DFT results

Task: estimate the rev-vdW-DF2//r²SCAN+rVV10 result for the reaction O-Ta(NMe2)2(OH)2* + H2O → O-Ta(NMe2)(OH)3* + HNMe2 (co-reactant's ligand exchange; following O-H* + Ta(NMe2)5 → O-Ta(NMe2)4* + HNMe2 and then O-Ta(NMe2)4* + H2O → O-Ta(NMe2)3(OH)* + HNMe2 and then O-Ta(NMe2)3(OH)* + H2O → O-Ta(NMe2)2(OH)2* + HNMe2; the grafted Ta is bonded to one O and one OH of the surface) on α-cristobalite SiO2(101) with 4.9 single silanols per nm² (1.63 nm² cell) (remark: r2SCAN+rVV10 missed its lab check on barriers).
Answer: activation barrier (from the adsorbed state) 0.38 eV, transition-state energy (relative to the separated reactants) -0.36 eV, reverse barrier (from the adsorbed products) 1.00 eV and overall barrier (largest rise from any state to a later one, desorption included) 1.28 eV